Computed values

methyl-functionalized amorphous SiO₂ (model of SiOCH) with 2.8 Si-CH₃/nm² and 1.4 OH/nm², reaction O-[C3H9Si]* + Ru(EtCp)(dmpd) → O-Ru(EtCp)* + [C3H9Si]dmpd (Ru(EtCp)(dmpd) = (2,4-dimethylpentadienyl)(ethylcyclopentadienyl)ruthenium) at a full inhibitor layer of (dimethylamino)trimethylsilane (bound by SiMe3(NMe2) + H* → SiC3H9* + C2H7N; 0.7 per nm²), A = 1.45 nm² per cell / r2SCAN+rVV10 (remark: one patch of a glass that a learned potential made; the slab may have a lower form) / Bader charge of the reacting O atom at the transition state -1.62 e / Bader charge of the reacting Si atom at the transition state 2.88 e / Bader charge of the reacting Ru atom at the transition state 0.75 e / Bader charge of the reacting C atom at the transition state -0.24 e